* CrPd8 [I4/mmm], spins alternating (101) planes: HSE06 density of states within about 0.4 eV of the Fermi level 0.598 states/eV per atom, spin polarisation near the Fermi level -45.75 %, largest spin moment on one atom 3.579 μB
* tetragonal Pd₅Ir₃ [No. 123]: HSE06 density of states within about 0.2 eV of the Fermi level 0.899 states/eV per atom
* cubic InCuAuZr [No. 216]: HSE06 (remark: doubtful) mean Fermi velocity 7.737 10⁵ m/s
* IrPtNi2Al4 [I4mm]: RPA@r2SCAN energy of formation -0.78 eV per atom
* CaAgBi [P-6m2]: SCAN density of states within about 0.2 eV of the Fermi level 0.187 states/eV per atom
* tetragonal Bi₂CuFeAg₂O₈ [No. 81]: r2SCAN volume 15.0 Å³ per atom
* rhombohedral SnAg₂Cl₆ [No. 148], -1% (0001) biaxial strain: r2SCAN+D3(BJ) (remark: doubtful) lattice constant c 17.05 Å
* orthorhombic Ti₅LuHfSc [No. 38]: MACE-MPA-0 (machine-learned potential) lowest optical phonon at the zone centre (negative if imaginary) 61.40 cm⁻¹
* GaTa₂C MAX phase [No. 194], external pressure of 16 GPa: PET-OMat-S (machine-learned potential) volume 13.4 Å³ per atom
* TiPt4Cu [F-43m]: EAM (force field) (remark: without LO-TO splitting) top optical phonon 227 cm⁻¹
* monoclinic Ge₄SSe₃ [No. 6]: GW (G0W0 from PBE) calculated smallest direct gap 1.287 eV
* tetragonal Na₂H₄InO₄I [No. 129]: PBEsol volume 14.3 Å³ per atom
* Mo3Fe [Pm-3n]: HISS volume 14.7 Å³ per atom
* monoclinic H₄CdO₂F₂ [No. 12], lattice fixed to that of H₄NiO₂F₂: HSE06+BSE binding energy of the lowest direct exciton 0.976 eV, energy of the lowest bright exciton 5.057 eV, refractive index at 589 nm with excitons 1.617
* hexagonal Zn₅Cd [No. 189]: PBEsol density of states within about 0.2 eV of the Fermi level 0.318 states/eV per atom
* cobalt(II) iodide (CoI₂), ultrathin sheet: HSE06 largest spin moment on one atom 2.604 μB
* tetragonal Al₄Ru₅Ti [No. 123], external pressure of 2.5 GPa: MS-PBEl volume 13.4 Å³ per atom
* Pb3S2Te [C2/c]: LAK (remark: doubtful: it includes the strain energy of another functional's geometry) energy of formation -0.61 eV per atom
* orthorhombic GaIn₅Sb₆ [No. 21]: PBEsol volume 33.6 Å³ per atom
* orthorhombic PtNO₂F₆ [No. 65], external pressure of 8 GPa: rev-vdW-DF2 reflectance at 589 nm 15.50 %, refractive index at 589 nm 2.137, extinction coefficient at 589 nm 0.524, refractive index at 193 nm 2.175, extinction coefficient at 193 nm 0.914
* A15 Cr3Rh [Pm-3n], +3% shear strain between [110] and [001]: HISS density of states within about 0.2 eV of the Fermi level 0.703 states/eV per atom
* rhombohedral Ni₃Mn₃Fe [No. 160], uniaxial strain ∥ [0001]: +1.6%, transverse dimensions constant: LDA density of states within about 0.2 eV of the Fermi level 1.547 states/eV per atom
* cubic GaPd₃ [No. 221]: r2SCAN calculated band gap 0.00 eV
* Fe2B [I4/mcm], +2.4% biaxial strain in the (001) plane: TM net moment 1.33 μB per atom [experimental value: unstrained Fe2B (CuAl2 type, I4/mcm): saturation moment per atom 1.27 μB]